First-principles data

## Nb3Se2 (space group I4/mmm)
r2SCAN+rVV10 results
non-dispersion part of the exfoliation energy: 6.5 meV Å⁻²

## 2H-TaS2
r2SCAN+rVV10 results
non-dispersion part of the exfoliation energy: 4.3 meV Å⁻²

## orthorhombic Co2TaTe2 (space group Pnma, orthorhombic)
r2SCAN+rVV10 results
non-dispersion part of the exfoliation energy: 4 meV Å⁻²

## 1T-TiSe2
r2SCAN+rVV10 results
non-dispersion part of the exfoliation energy: 5.3 meV Å⁻²

## Nb3Te4S2 (space group C2/m)
r2SCAN+rVV10 results
non-dispersion part of the exfoliation energy: 6.1 meV Å⁻²

## 1T'-TaTe2 (space group C2/m)
r2SCAN+D4 results
non-dispersion part of the exfoliation energy: 8.8 meV Å⁻²

## hexagonal Ge3Sb2O9 (space group P63/m, hexagonal)
r2SCAN+rVV10 results
non-dispersion part of the exfoliation energy: 27.6 meV Å⁻²

## triclinic Hg2NpO4 (space group P-1, triclinic)
r2SCAN+rVV10 results
non-dispersion part of the exfoliation energy: 21.3 meV Å⁻²